Computed values

Formula & Functional & Remark & Defect segregation energy, E$_{seg}$, from the Al$_{3}$Sc bulk to the boundary (negative for attraction) [eV] \\
\hline
diffusion of the pair of substitutional Mo and a vacancy on Al sites along the Σ5 (310)[001] symmetric tilt grain boundary in L12 Al3Sc & PBEsol & not checked against measurements & -2.52 \\